Calculations on hexagonal AlTe (space group P6₃/mmc) (carriers: electrons) with full matrix elements in PBEsol, on HSE06's bands yield an electron mobility calculated with full electron–phonon matrix elements of 92 cm² V⁻¹ s⁻¹.
Calculations on the (110) surface of Ba3GeO (space group Pm-3m) with r2SCAN+rVV10 yield an E_vac − E_F of 1.81 eV.